DFT results

crystal & space group & case & method & remark & result & expt. \\
\hline
orthorhombic palladium niobium selenide Pd$_3$Nb$_2$Se$_8$ & Pbam & under biaxial strain of +2% in the (001) plane & r²SCAN & - & hole mass (harmonic mean over directions) 0.798 m_e; energy relative to the unstrained cell 2.091 meV/atom; mean in-plane stress, positive in tension 0.811 GPa & - \\
ZrSi5N8 & Pm & - & GFN1-xTB (tight binding) & - & hole mass (harmonic mean over directions) 2.100 m_e; shear modulus (Hill average) 52.41 GPa; Young's modulus (Hill average) 141.1 GPa; Poisson's ratio (Hill average) 0.346; longitudinal speed of sound in a polycrystal 8.107 km/s & - \\
hexagonal lanthanum oxysulfide & P-3m1 & under biaxial strain of +1.2% in the (10-10) plane & GGA-PBE & - & hole mass (harmonic mean over directions) 1.471 m_e; energy relative to the unstrained cell 3.060 meV/atom; mean in-plane stress, positive in tension 1.929 GPa & - \\
trigonal ScGe$_2$SbS$_5$ & P3m1 & under biaxial strain of +2% in the (0001) plane & rev-vdW-DF2 & doubtful & hole mass (harmonic mean over directions) 1.352 m_e & - \\
Li2H6SeSO10 & P1 & +0.8% biaxial strain in the (010) plane & r2SCAN+D3(BJ)-ATM & doubtful: this method may have relaxed the cell to another structure than the given one & hole mass (harmonic mean over directions) 4.250 m_e; energy relative to the unstrained cell 0.253 meV/atom; mean in-plane stress, positive in tension 0.533 GPa & - \\
2H-silicon carbide & P6$_3$mc & +1.5% shear, axes [1-100] and [0001] & SCAN & - & hole mass (harmonic mean over directions) 0.670 m_e; energy relative to the unstrained cell 1.246 meV/atom; shear stress 2.480 GPa & unstrained SiC (α, hexagonal, P63mc): hole mass = 1 m_e \\
cubic SrLaZnTaO$_6$ & F-43m & - & GGA-PBE & doubtful & hole mass (harmonic mean over directions) 0.724 m_e & - \\
rhombohedral GeZrO$_4$ & R-3m & - & r²SCAN & - & hole mass (harmonic mean over directions) 1.503 m_e & - \\